Calculated properties

Calculations on SnBiF [P3m1] with r2SCAN+rVV10 (remark: doubtful) yield a Fermi-surface average of v<sub>F</sub> of 7.521 10⁵ m/s. With DFT-LDA, we obtain for alpha′-Ag<sub>3</sub>In (pressurized to 15 GPa) a Fermi-surface average of v<sub>F</sub> of 13.12 10⁵ m/s. Calculations on NiAs [F-43m] with DFT (PBEsol) (remark: doubtful) yield a Fermi-surface average of v<sub>F</sub> of 6.325 10⁵ m/s. Calculations on Fe2CoPd [P4/mmm] (on the lattice of Fe2CoNi) with DFT (PBEsol) yield a Fermi-surface average of v<sub>F</sub> of 3.163 10⁵ m/s and a largest atomic spin magnetic moment of 2.380 μB.